DFT results

Compound & Space group & System & Functional & Remark & Result & expt. \\
\hline
Li$_{11}$Mg & P$\bar{6}$m2 & neutral Mg vacancy defect (v$_{Mg}$), simulation box of 48 atoms & DFT-PBEsol & - & average outward displacement of the defect's nearest neighbors -0.008 Å; maximum host-atom displacement 0.025 Å & - \\
ZrTiW2N2 & Amm2 & (010) surface, 10.6 Å film & DFT-PBE & doubtful: the cells may differ in a second way, such as a distortion that only some of them made, so their differences needn't come from the stated change & average nearest-neighbour interatomic distance 2.088 Å; film thickness (nucleus to nucleus) 9.512 Å; minimum interatomic distance 1.987 Å & - \\
PbBi$_{4}$Te$_{7}$ & P$\bar{3}$m1 & neutral Te antisite on the Bi site (Te$_{Bi}$) (site 2 of 2), simulation box of 36 atoms & r2SCAN+D3(BJ) & - & average outward displacement of the defect's nearest neighbors -0.047 Å; maximum host-atom displacement 0.067 Å & - \\
CoAs & Pnma & - & DFT (LDA) & - & near-Fermi-level density of states (DOS, window half-width ≈ 0.4 eV) 0.629 states/eV per atom; spin polarisation in the vicinity of the Fermi level 2.29 %; maximum spin magnetic moment on a single atom 0.098 μ_B & - \\
TiVS$_{4}$ & P2/m & 2D slab, number of layers: 1 & PBE+D3(BJ) & - & formation energy per atom -1.07 eV per atom & - \\
B1 KF & - & - & DFT-PBEsol & - & calculated band gap 6.19 eV & band gap = 10.7 eV (rocksalt) \\
(1 0 0) Hf$_{4}$CN surface & Cmmm & 7.6 Å thick film & DFT-PBEsol & - & near-Fermi-level density of states (DOS, window half-width ≈ 0.2 eV) 0.822 states/eV per atom & - \\
ZnIn2 & I4/mcm & (101) surface, 6.3 Å film & MACE-MPA-0 (machine-learned potential) & - & surface energy γ 0.44 J m⁻² & - \\
K5AuP2 & P63/mmc & - & DFT-PBEsol & - & formation energy per atom -0.38 eV per atom & - \\
IrS2 & Pnma & As substituting for S (site 4 of 4), 1 in 32 & DFT-r2SCAN & doubtful: it includes the strain energy of another functional's geometry & substitution energy E$_{sub}$ 1.05 eV & - \\
(1 0 0) HfO$_{2}$ surface & P4$_{2}$/nmc & 5.3 Å thick film & MACE-MPA-0+D3(BJ) (machine-learned potential) & - & surface energy γ 1.97 J m⁻² & - \\
PdS2 & - & neutral Pd vacancy in a sheet, 24-atom cell, S-rich & vdW-DF2 & doubtful: it includes the strain energy of another functional's geometry & ΔE$_{f}$ 1.29 eV & - \\